First-principles data

When a neutral missing N atom (v<sub>N</sub>) in cubic antiperovskite AlLa<sub>3</sub>N (N-rich) is calculated with DFT-r2SCAN, the formation energy is 4.07 eV.
When a (111)-oriented surface of PdLi<sub>2</sub>Br<sub>4</sub> (Cmce) (sites: 1) is calculated with the study of adsorption in the RPA (on RPBE's orbitals and r²SCAN+rVV10's structures), the adsorption energy of CO in the RPA is -0.25 eV.
We ran DFT-HSE06 on 1T-PtS<sub>2</sub> and found that its calculated least direct gap is 1.40 eV.
We ran BEEF-vdW, on RPBE's structures on a (11-20)-oriented surface of Al<sub>2</sub>FeZr<sub>6</sub> (P-62m) and found that its adsorption energy of H by BEEF-vdW is -1.09 eV.
When ZrAg<sub>2</sub>Br<sub>6</sub> (R-3) is calculated with r²SCAN+rVV10, the density is 5.11 g/cm³, the energy above competing phases is 6 meV/atom and the cohesive energy is 3.40 eV/atom.
When the (001) surface of Ba2V3O9 (P21) is calculated with r²SCAN+U+rVV10, the ionization energy is 5.23 eV.
When BaGe2 (Pnma) is calculated with DFT-HSE06, the calculated least direct gap is 1.11 eV and the calculated band gap with spin-orbit coupling is 0.99 eV. In the lab, it shows a band gap of 1.0 eV (orthorhombic).
We ran r²SCAN, from the Fermi surface on Rh<sub>3</sub>Pr<sub>3</sub>Li (Cmcm) and found that its mean plasma frequency is 2.89 eV.
We ran DFT-PBEsol on AlTaB<sub>4</sub> (P6/mmm) and found that its density is 7.92 g/cm³, its energy above competing phases is 31 meV/atom and its states at Fermi level is 0.13 per eV per atom.
When Er2Zr3Sn4 (P21/c) is calculated with DFT-r2SCAN, the density is 8.20 g/cm³, the energy above competing phases is -14 meV/atom and the states at Fermi level is 0.62 per eV per atom.
When Al<sub>3</sub>GaP<sub>4</sub> (P-43m) is calculated with DFT-r2SCAN, the density is 2.78 g/cm³, the energy above competing phases is 3 meV/atom and the cohesive energy is 4.08 eV/atom.
When VCoAl (Cmcm) is calculated with DFT-r2SCAN, the largest atomic moment is 0.63 μB, the magnetisation is 0.00 T, the size of the spin polarisation at Fermi level is 0.00 % and the lead of parallel spins over the best other order is -8 meV per magnetic atom.
When a dilute Pt solute in Hf<sub>5</sub>Si<sub>4</sub> (P4<sub>1</sub>2<sub>1</sub>2) is calculated with DFT-r2SCAN, the heat of solution of Pt is -0.62 eV, the heat of solution of Pt at saturation is 1.15 eV and the change of volume by one atom of Pt is 5.6 Å³.
We ran DFT-r2SCAN on Co<sub>2</sub>ZrSi<sub>2</sub> (I4/mmm) and found that its shear modulus is 125 GPa and its Young's modulus is 311 GPa.
When Co<sub>2</sub>TaB<sub>2</sub> (C2/m) is calculated with DFT-r2SCAN, the formation energy is -0.36 eV per atom.
When V<sub>2</sub>TaC (Cmcm) (compare: mixture) is calculated with RPBE against the same mixture relaxed again, the energy in RPBE above the mixture of its competing phases is 79 meV per atom.